Computed values

At the PET-OMat-S (machine-learned potential) level, SrYZn2Ga2 (P-3m1) shows an average volume per atom of 22.9 Å3/atom.
At the WC level, BaAg2Sn (R-3m) shows an average volume per atom of 27.6 Å3/atom.